With PBE+D4, we obtain for the (11-20) surface of CuPt-ordered InGaSb2 (R3m) (6.7 Å film) an electron affinity χ of 4.48 eV.
Calculations on the ordered K0.6Na0.4Cl (010) surface (Immm) (slab thickness = 9.1 Å) with DFT (LDA) yield an electron affinity χ of 1.74 eV.
With DFT (LDA), we obtain for the Cd1 Pb1 Se1 Te1 (11-20) surface (R3m) (slab thickness = 8.5 Å) an electron affinity χ of 4.10 eV.
Calculations on the chalcopyrite CuAlS2 (110) surface (slab thickness = 7.4 Å) with DFT (LDA) yield an electron affinity χ of 3.79 eV.
Calculations on an isolated sheet of ordered In0.5Ga0.5Se (C2/m) (4 ML) with PBE+D3(BJ) yield an electron affinity χ of 4.39 eV.
With optB86b-vdW, we obtain for the ordered SnS0.5Se0.5 (11-20) surface (R-3m) (slab thickness = 4.1 Å) an electron affinity χ of 3.75 eV.
With rVV10, we obtain for an isolated sheet of B1 P1 (P63/mmc) (2 ML) an electron affinity χ of 4.72 eV.
Calculations on the anatase HfO2 (110) surface (slab thickness = 4.2 Å) with HSE06@PBE yield an electron affinity χ of 2.17 eV. In experiments on HfO2 (phase not stated), the electron affinity is 2.7 eV.